H–Ge(100)(2×1) with one Ge–H bond per dimer atom, band of the antisymmetric Si-C stretch of CH3 bonded to Si (mixed with the rock of CH3 bonded to Si; 2 modes per cell) at the reacting site after the step Ge-H* + SiMe3(NMe2) → Ge-SiMe3* + HNMe2, cell area 1.3 nm² by rev-vdW-DF2 (remark: not checked against measurements; the product may have lower forms) → out-of-plane IR intensity per cell 0.5 km/mol
amorphous Si3N4 with 4.3 F and 4.3 NH per nm², etch step (*N)SiF3 + CHF3(g) → *N(CHF2) + SiF4(g) (CHF3 breaking the last Si-N back bond; once the site has reacted with 2 HF), at the Si that starts bonded to F at 1.57, F at 1.58, F at 1.58 and N at 1.67 Å, whose 1.67 Å bond breaks, 1.16 nm² cell by HSE06-D3(BJ)//r2SCAN+rVV10 (remark: not checked against measurements; its edge-sharing tetrahedra may be unusually reactive; one patch of a glass that a learned potential made; one site of one small amorphous model; the surface is metastable, as it has a lower form) → E(separated products) − E(separated reactants) -0.44 eV, energy change on forming the adsorbed products from the separated reactants -0.79 eV, E_des of the gaseous product 0.35 eV
reaction Ir(EtCp)(chd)* → Ir(cyclo[CH2CHCHCHCHCH])(EtCp)* + H* on Ir(111) precovered with 5.6 CO per nm², 1.61 nm² cell, chd: 1,3-cyclohexadiene by optB88-vdW//rev-vdW-DF2 (remark: the same calculation in rev-vdW-DF2 missed its lab check on clean surfaces' barriers; any barrier to entering the layer is left out) → apparent activation barrier, referenced to the gas-phase reactant -0.72 eV
SiO2 (space group P41212), α-cristobalite structure, in tension along [100], other stresses relaxed by DFT-PBEsol (remark: the structure may change to another form before the highest stress) → tensile Cauchy stress σ at a strain of 7.8% 4.94 GPa, tensile Cauchy stress σ at a strain of 8.1% 5.46 GPa, tensile Cauchy stress σ at a strain of 8.8% 6.40 GPa, tensile Cauchy stress σ at a strain of 10% 8.30 GPa, tensile Cauchy stress σ at a strain of 12.5% 11.8 GPa, tensile Cauchy stress σ at a strain of 15% 15.7 GPa
monoclinic ZrO2 (space group No. 14), Tc substitutional on Zr, charge -1, spin 1, about C1 symmetry, nucleus: Tc with 6 O at 2.00 to 2.22 Å, part of the defect and with the most spin by DD-PBE0 on HSE06 geometries (remark: transition-metal guests' couplings missed their lab check; the orbital term is left out, and may be large) → isotropic hyperfine coupling constant a_iso of ⁹⁹Tc -347 MHz, ⁹⁹Tc dipolar hyperfine constant b (A∥ = a + 2b) 76.0 MHz
gaseous Sn(CH2SiMe3)Cl3, name: trichloro(trimethylsilylmethyl)tin by G0W0@ωB97X-D3(BJ)//ωB97X-D3(BJ) (remark: not checked against measurements) → binding energy of occupied level 14 counted down from the HOMO, degenerate levels counted once 22.4 eV, binding energy of occupied level 15 counted down from the HOMO, degenerate levels counted once 23.5 eV, binding energy of occupied level 16 counted down from the HOMO, degenerate levels counted once 24.6 eV, binding energy of occupied level 17 counted down from the HOMO, degenerate levels counted once 25.4 eV
amorphous gallium zinc oxide with an atomic Ga:Zn ratio of 1:5, Ga atom (bonded to 4 O; 3.77 Å from the defect) at an O vacancy holding two H (charge 0; as two H on metals; the missing O was bonded to 1 Ga and 3 Zn; nearest metals Ga at 1.6 Å, Zn at 2.1 Å, Zn at 2.2 Å, Zn at 3.0 Å and Zn at 3.5 Å) by HSE06 on r2SCAN geometries (remark: such values missed their lab check; a learned potential made the glass; includes a lasting rearrangement of the glass) → gallium-71 quadrupolar coupling C_Q 16.9 MHz
the gas-phase oxidative addition RhCl(PF3) + GeH4 → RhH(GeH3)Cl(PF3) by ωB97X-D3(BJ) → entropy of the transition state of step 2 in the 2-step triplet path relative to the isolated reactants at 298 K and 1 bar -128.1 J/(mol K), zero-point vibrational energy contribution to the TS enthalpy for step 2 of 2 relative to the separated reactants, triplet path -2.4 kJ mol⁻¹
a-InGaZnO (In:Ga:Zn = 4:1:1), In atom (bonded to 5 O; 2.81 Å from the defect) at interstitial H (charge +1; as a hydroxyl; nearest metals Ga at 2.7 Å, In at 2.7 Å, In at 2.8 Å, In at 2.9 Å and In at 3.0 Å) by LAK on r2SCAN geometries (remark: such values missed their lab check, which had only other elements; a learned potential made the glass; includes a lasting rearrangement of the glass; the sign means little, as η is near 1) → ¹¹⁵In C_Q 204 MHz
H2 adsorbed on Al/Ir-terminated IrAl(110) precovered with 8.8 Cl per nm², 1.02 nm² cell by optB88-vdW//rev-vdW-DF2 (remark: the same calculation in rev-vdW-DF2 missed its lab check on clean surfaces) → adsorbate binding energy (negative = attractive) -0.07 eV
the reaction Ru(acac)2(CO)2* → Ru(acac)(CO)2* + acac* on Ru(0001) precovered with 5.0 O per nm², 1.59 nm² cell, acac: acetylacetonate by rev-vdW-DF2 (remark: a lower path may have been missed; DFT didn't follow the whole path) → d(Ru–O) at the transition state for the bond being cleaved 2.20 angstrom, ν‡ (magnitude of the imaginary frequency, fixed slab) 53 cm^-1, total net Bader charge of the adsorbed species in the TS geometry -0.69 e, zero-point energy correction to the forward activation energy -0.01 eV
gaseous CrI2, name: chromium diiodide by G0W0@ωB97X-D3(BJ)//ωB97X-D3(BJ) (remark: not checked against measurements) → binding energy of occupied level 1 counted down from the HOMO, degenerate levels counted once 9.2 eV, binding energy of occupied level 2 counted down from the HOMO, degenerate levels counted once 9.7 eV, binding energy of occupied level 3 counted down from the HOMO, degenerate levels counted once 10.0 eV, binding energy of occupied level 4 counted down from the HOMO, degenerate levels counted once 10.1 eV, binding energy of occupied level 5 counted down from the HOMO, degenerate levels counted once 10.1 eV, binding energy of occupied level 6 counted down from the HOMO, degenerate levels counted once 10.4 eV
SiH2Cl2 on Si-terminated Mo3Si(110) with 7.4 Br atoms per nm² preadsorbed, surface cell area 1.35 nm² by rev-vdW-DF2 → Bader charge on the adsorbate (net) -0.02 e, work-function difference between the surface with and without the adsorbate 0.16 eV, largest harmonic frequency of the adsorbed species 2230 cm^-1
A-La2O3, pair made of a Ge substitutional on La and an interstitial H atom, charge +1, spin 1/2, about Cs symmetry, nucleus: La with 7 O at 2.33 to 2.75 Å and 1 H at 2.88 Å, 4.03 Å from the atom with the most spin, mean of 2 alike by DD-PBE0 on HSE06 geometries (remark: this charge is never the stable one) → ∫(ρ↑ − ρ↓) dV over the atom's Voronoi cell 0.005 electrons
the gas-phase protolysis RhCl3F3 + HCl → RhCl4F2 + HF by transition-state theory with Eckart tunneling on ωB97M-V//ωB97X-D3(BJ) (remark: this method missed its lab check on rates; a ground state's spin is unsure; a species has a lower, rearranged form; overstated, as the saddle lies below the reactants) → log₁₀ of the rate coefficient in cm³ molecule⁻¹ s⁻¹ at 100 °C in the high-pressure limit -9.5, log₁₀ of the rate coefficient in cm³ molecule⁻¹ s⁻¹ at 200 °C in the high-pressure limit -9.9, log₁₀ of the rate coefficient in cm³ molecule⁻¹ s⁻¹ at 300 °C in the high-pressure limit -10.3, log₁₀ of the rate coefficient in cm³ molecule⁻¹ s⁻¹ at 400 °C in the high-pressure limit -10.6
gaseous IrH(hfac)(CH3)(CO), hfac: hexafluoroacetylacetonate by ωB97X-D3(BJ) → molecular dipole moment 0.55 D